With HSE06, we obtain for an O vacancy near the interface of amorphous ZrO2 on amorphous SiO2 (1.4 Å into the amorphous SiO2 from interface 2, at a site bonded to 2 Si + 1 Zr) (remark: one site in one model; a metastable level; this method missed its lab check; includes rebonding) a vertical level above valence band of amorphous ZrO2 (charge +1 to 0) of 5.07 eV, a relaxation energy after the vertical transition (charge +1 to 0) of 1.99 eV, a vertical level above valence band of amorphous ZrO2 (charge 0 to +1) of 1.16 eV, a relaxation energy after the vertical transition (charge 0 to +1) of 1.92 eV and a mass-weighted displacement ΔQ between the charge states (+1/0) of 13.9 amu^½ Å.